{"compound": "Tl2MnGaSe4", "space_group": "I-4, No. 82", "method": "r2SCAN+rVV10", "distance to the next valence band of its spin [eV]": 0.02}
{"compound": "MgMnO2", "space_group": "R-3m, No. 166", "method": "r2SCAN+U", "distance to the next valence band of its spin [eV]": 0.00}
{"compound": "CsTiI2Cl", "space_group": "Cmcm, No. 63", "method": "r2SCAN+U+rVV10", "distance to the next valence band of its spin [eV]": 0.00}
{"compound": "EuB2S4", "space_group": "P21/c", "method": "r²SCAN", "distance to the next valence band of its spin [eV]": 0.00, "distance to the valence top of the other spin [eV]": 1.98}
{"compound": "PaNbMoO6", "space_group": "P-31c", "method": "r2SCAN+U", "distance to the next valence band of its spin [eV]": 0.18}
{"compound": "Nb3IBr7", "space_group": "P3m1", "method": "r2SCAN+rVV10", "distance to the next valence band of its spin [eV]": 0.67}
{"compound": "lepidocrocite (FeO2H)", "space_group": "Cmcm", "method": "r2SCAN+U", "distance to the next valence band of its spin [eV]": 0.00}
{"compound": "Nd2MgIrO6", "space_group": "P21/c", "method": "r²SCAN", "distance to the next valence band of its spin [eV]": 0.00}
{"compound": "K2VCl4", "space_group": "I4/mmm, No. 139", "method": "r2SCAN+U+rVV10", "distance to the next valence band of its spin [eV]": 0.00}
{"compound": "Rb2CoI4", "space_group": "P21/m", "method": "r2SCAN+U+rVV10", "distance to the next valence band of its spin [eV]": 0.00}
{"compound": "RbCe(CO3)2", "space_group": "C2/c, No. 15", "method": "r2SCAN+U", "distance to the next valence band of its spin [eV]": 0.00, "distance to the valence top of the other spin [eV]": 2.11}
{"compound": "CoRuF6", "space_group": "R-3, No. 148", "method": "r2SCAN+U", "distance to the next valence band of its spin [eV]": 0.53}
{"compound": "CsRu(SO4)2", "space_group": "R-3", "method": "r²SCAN", "distance to the next valence band of its spin [eV]": 0.01}
{"compound": "RbKPuO4", "space_group": "Cmcm, No. 63", "method": "r²SCAN", "distance to the next valence band of its spin [eV]": 0.80}
{"compound": "Ba3ZnPu2O9", "space_group": "P-3m1, No. 164", "method": "r²SCAN", "distance to the next valence band of its spin [eV]": 0.01}
{"compound": "Mg3Fe2O7", "space_group": "Cmc2_1, No. 36", "method": "r2SCAN+U", "distance to the next valence band of its spin [eV]": 0.28}